Calculated properties

formula; space group; functional; result
C5H4MnN2O5; P21; r2SCAN+rVV10 shifted to the HSE06 gap; "optical absorption edge at 1 μm⁻¹ (direct transitions only) 3.55 eV; theoretical absorption threshold measured from the band-gap energy 0.04 eV; optical absorption edge at 10 μm⁻¹ (direct transitions only) 3.79 eV; α_direct at λ = 589 nm 0.00 per μm; ideal solar cell efficiency for a 0.5 μm thick absorber with direct absorption only 1.0 %"
Na4MnO4; P-1; r2SCAN+U; "E_above_hull 27 meV per atom; density ρ 2.93 g/cm^3"
Ti2AuGa3; Imm2; DFT (r2SCAN); "avg. Bader charge (Ti) 1.20 e; avg. Bader charge (Au) -1.43 e; avg. Bader charge (Ga) -0.32 e"
Y8Sn3BiTe4; R-3m; r2SCAN+rVV10; "stiffness matrix element C11 106 GPa; stiffness matrix element C12 31.3 GPa; stiffness matrix element C13 42.0 GPa; stiffness matrix element C33 92.8 GPa; stiffness matrix element C44 50.6 GPa; stiffness matrix element C14 -17.4 GPa"